Computed values

W₄Ge₃ (C2/m, monoclinic); DFT (r2SCAN); average volume per atom 19.0 Å³/atom
cobalt monotelluride (C2/m, monoclinic); DFT (r2SCAN); modulus of rigidity (G) 15 GPa; Young's modulus of elasticity 36 GPa